DFT results

1. amorphous InGaZnO4 (a-InGaZnO4), O atom (bonded to 1 Ga and 3 Zn at 1.89 to 2.00 Å), defect-free quenched configuration #6: LAK on r2SCAN geometries (remark: such values missed their lab check; a learned potential made the glass; the sign means little, as η is near 1) ¹⁷O quadrupole coupling constant (C_Q) 1.87 MHz